Computed values

With HISS + one-dimensional multiphonon theory with HSE06 coupling, we obtain for a vacancy of Ti in rutile TiO2 in P42/mnm (net spin 0 μB at charge -2 and 1 μB at charge -3, in a metastable form at charge -3) (remark: one charge is never the lowest (negative U); depends on the cell's size; from an extrapolated curve; such values missed their lab check badly, and real capture can be far faster) an electron capture cross section by direct multiphonon emission at 300 K for the defect in charge state -2 of 9.1e-15 cm². Calculations on a Mn–H defect pair (Mn_Ga–H_i) in wurtzite gallium nitride in No. 186 (total magnetic moment 4 μB for q = +1 and 5 μB for q = 0) with DD-r²SCAN + one-dimensional multiphonon theory with HSE06 coupling (remark: from an extrapolated curve; such values missed their lab check badly, and real capture can be far faster) yield a hole capture cross section by direct multiphonon emission at 300 K for the defect in charge state 0 of 1.2e-15 cm². Calculations on a C atom occupying an O lattice site in ordered Hf0.5Zr0.5O2 in No. 7 (O site, 2 Hf + 2 Zr neighbours at a mean 2.19 Å, net moment 1 μB at charge -1 and 0 μB at charge -2) with HSE06 + one-dimensional multiphonon theory (remark: one charge is never the lowest (negative U); such values missed their lab check badly, and real capture can be far faster) yield an electron capture cross section by direct multiphonon emission at 300 K for the defect in charge state -1 of 1.1e-23 cm², an electron capture cross section by direct multiphonon emission at 450 K for the defect in charge state -1 of 2.6e-22 cm², a nonradiative electron capture coefficient at 300 K, direct multiphonon emission, for a center initially in charge state -1 of 9.8e-17 cm³/s and an apparent activation energy for thermally activated electron capture, from σ_n(T) near 300 K, capture at charge -1 of 0.19 eV. With r²SCAN + one-dimensional multiphonon theory with HSE06 coupling, we obtain for a Zn–Si defect pair (Zn_Si–Si_i) in diamond cubic silicon in No. 227 (total magnetic moment 0 μB for q = +2 and 1 μB for q = +1) (remark: it has rearranged away from the named sites; other routes probably dominate; such values missed their lab check badly, and real capture can be far faster) a hole capture cross section by direct multiphonon emission at 300 K for the defect in charge state +1 of 1e-19 cm². Calculations on N on O's site next to Sn on Ga's site in InGaZnO4 in P2/m (with its cations ordered, on the O site with 2 Ga + 2 Zn neighbours at a mean 2.03 Å, net spin 1 μB at charge +1 and 0 μB at charge 0, in a metastable form at charge 0) with HSE06 + one-dimensional multiphonon theory (remark: depends on where the coupling is taken; such values missed their lab check badly, and real capture can be far faster) yield a hole capture cross section by direct multiphonon emission at 300 K for the defect in charge state 0 of 4.7e-15 cm², a hole capture cross section by direct multiphonon emission at 150 K for the defect in charge state 0 of 4.6e-15 cm², a hole capture cross section by direct multiphonon emission at 450 K for the defect in charge state 0 of 5.3e-15 cm², a hole trapping coefficient at 300 K via direct multiphonon emission, trap charge state 0 prior to capture of 3.9e-08 cm³/s and a local Arrhenius activation energy of the cross-section for capturing a hole at charge 0, near 300 K of 0.01 eV. Calculations on a N–vacancy defect pair (N_C–V_C) in 4H-silicon carbide in No. 186 (hexagonal and quasi-cubic C sites, net spin 0 μB at charge +1 and 1 μB at charge 0, metastable configuration at charge +1) with DD-r²SCAN + one-dimensional multiphonon theory with HSE06 coupling (remark: from an extrapolated curve; other routes probably dominate; such values missed their lab check badly, and real capture can be far faster) yield an electron capture cross section by direct multiphonon emission at 300 K for the defect in charge state +1 of 8.8e-21 cm² and a hole capture cross section by direct multiphonon emission at 300 K for the defect in charge state 0 of 3.9e-20 cm². Calculations on a vacancy–H defect pair (V_O–H_i) in m-hafnium oxide (O site surrounded by 3 Hf atoms averaging 2.08 Å away, m_tot(q = +2) = 1 μB, m_tot(q = +1) = 0 μB, q = +2 not in its ground-state configuration) with HSE06 + one-dimensional multiphonon theory (remark: one charge is never the lowest (negative U); the pair isn't bound at some charges; the host also self-traps holes; such values missed their lab check badly, and real capture can be far faster) yield a hole capture cross section by direct multiphonon emission at 300 K for the defect in charge state +1 of 1.3e-18 cm², a hole capture cross section by direct multiphonon emission at 150 K for the defect in charge state +1 of 2.7e-21 cm², a hole capture cross section by direct multiphonon emission at 450 K for the defect in charge state +1 of 1.6e-17 cm², a hole trapping coefficient at 300 K via direct multiphonon emission, trap charge state +1 prior to capture of 8.7e-12 cm³/s and a local Arrhenius activation energy of the cross-section for capturing a hole at charge +1, near 300 K of 0.18 eV. With HISS + one-dimensional multiphonon theory with HSE06 coupling, we obtain for an As atom occupying an O lattice site in m-zirconia (at the O site with 3 Zr neighbors (average distance 2.09 Å), spin moment 1 μB in the +2 charge state and 0 μB in the +1 charge state) (remark: it has rearranged away from the named sites; one charge is never the lowest (negative U); other routes probably dominate; depends on where the coupling is taken; such values missed their lab check badly, and real capture can be far faster) an electron capture cross section by direct multiphonon emission at 300 K for the defect in charge state +2 of 1.3e-24 cm². Calculations on interstitial Pt in sapphire (alumina) (total magnetic moment 1 μB for q = -1 and 0 μB for q = -2, metastable configuration at q = -1) with DD-r²SCAN + one-dimensional multiphonon theory with HSE06 coupling (remark: one charge is never the lowest (negative U); one vibration describes it poorly; depends on where the coupling is taken; such values missed their lab check badly, and real capture can be far faster) yield an electron capture cross section by direct multiphonon emission at 300 K for the defect in charge state -1 of 4.8e-23 cm². Calculations on a Ti–vacancy defect pair (Ti_Ga–V_O) in monoclinic gallium oxide (Ga site with 6 O neighbours at a mean 2.00 Å and O site with 3 Ga neighbours at a mean 1.87 Å, magnetic moment 1 μ_B at q = +2 and 0 μ_B at q = +1, metastable configuration at q = +2) with r²SCAN + one-dimensional multiphonon theory with HSE06 coupling (remark: one charge is never the lowest (negative U); the pair isn't bound at some charges; other routes probably dominate; such values missed their lab check badly, and real capture can be far faster) yield an electron capture cross section by direct multiphonon emission at 300 K for the defect in charge state +2 of 1.1e-14 cm². Calculations on an As–C defect pair (As_Si–C_O) in α-quartz silica (total magnetic moment 0 μB for q = -1 and 1 μB for q = -2, metastable configuration at q = -1) with DD-r²SCAN + one-dimensional multiphonon theory with HSE06 coupling (remark: it has rearranged away from the named sites; one charge is never the lowest (negative U); the pair isn't bound at some charges; the repulsion is overstated; such values missed their lab check badly, and real capture can be far faster) yield an electron capture cross section by direct multiphonon emission at 300 K for the defect in charge state -1 of 4.3e-22 cm². Calculations on C on Ge's site next to N on Ge's site in diamond-cubic Ge in Fd-3m (net spin 0 μB at charge -1 and 1 μB at charge -2, in a metastable form at charge -1) with r²SCAN + one-dimensional multiphonon theory with HSE06 coupling (remark: it has rearranged away from the named sites; one charge is never the lowest (negative U); depends on the cell's size; other routes probably dominate; such values missed their lab check badly, and real capture can be far faster) yield an electron capture cross section by direct multiphonon emission at 300 K for the defect in charge state -1 of 5e-17 cm². With r²SCAN + one-dimensional multiphonon theory with HSE06 coupling, we obtain for a Cl atom occupying an As lattice site in zincblende gallium arsenide in No. 216 (total magnetic moment 0 μB for q = +2 and 1 μB for q = +1) (remark: one charge is never the lowest (negative U); one charge would lose its carrier to a band; from an extrapolated curve; such values missed their lab check badly, and real capture can be far faster) a hole capture cross section by direct multiphonon emission at 300 K for the defect in charge state +1 of 6e-18 cm². With HSE06 + one-dimensional multiphonon theory, we obtain for an Al antisite on the N site in wurtzite aluminum nitride in No. 186 (total magnetic moment 2 μB for q = 0 and 1 μB for q = -1) (remark: from an extrapolated curve; depends on where the coupling is taken; such values missed their lab check badly, and real capture can be far faster) an electron capture cross section by direct multiphonon emission at 300 K for the defect in charge state 0 of 2.1e-19 cm², an electron capture cross section by direct multiphonon emission at 150 K for the defect in charge state 0 of 1.5e-19 cm², an electron capture cross section by direct multiphonon emission at 450 K for the defect in charge state 0 of 3.7e-19 cm², a nonradiative electron capture coefficient at 300 K, direct multiphonon emission, for a center initially in charge state 0 of 4.4e-12 cm³/s and an apparent activation energy for thermally activated electron capture, from σ_n(T) near 300 K, capture at charge 0 of 0.03 eV. With DD-r²SCAN + one-dimensional multiphonon theory with HSE06 coupling, we obtain for an Os atom occupying a Sn lattice site in rutile tin dioxide in No. 136 (total magnetic moment 0 μB for q = +2 and 1 μB for q = +1, metastable configuration at q = +1) (remark: a lower electronic state was found; other routes probably dominate; such values missed their lab check badly, and real capture can be far faster) a hole capture cross section by direct multiphonon emission at 300 K for the defect in charge state +1 of 2.7e-24 cm². Calculations on a Zn-site vacancy in cubic zinc selenide (total magnetic moment 1 μB for q = +1 and 0 μB for q = 0) with HISS + one-dimensional multiphonon theory with HSE06 coupling (remark: the same atoms are lower as another defect; from an extrapolated curve; near or past the s-wave limit, so it only shows fast capture; such values missed their lab check badly, and real capture can be far faster) yield a hole capture cross section by direct multiphonon emission at 300 K for the defect in charge state 0 of 1.1e-13 cm². With DD-r²SCAN + one-dimensional multiphonon theory with HSE06 coupling, we obtain for a C–vacancy defect pair (C_Si–V_N) in beta-silicon nitride (N site surrounded by 3 Si atoms averaging 1.74 Å away, m_tot(q = -1) = 0 μB, m_tot(q = -2) = 1 μB, q = -2 not in its ground-state configuration) (remark: such values missed their lab check badly, and real capture can be far faster) an electron capture cross section by direct multiphonon emission at 300 K for the defect in charge state -1 of 6.2e-18 cm². With DD-r²SCAN + one-dimensional multiphonon theory with HSE06 coupling, we obtain for a F–vacancy defect pair (F_O–V_Zn) in wurtzite zinc oxide (total magnetic moment 2 μB for q = +1 and 1 μB for q = 0) (remark: the carrier changes its orbital on the way; from an extrapolated curve; such values missed their lab check badly, and real capture can be far faster) a hole capture cross section by direct multiphonon emission at 300 K for the defect in charge state 0 of 1.2e-14 cm².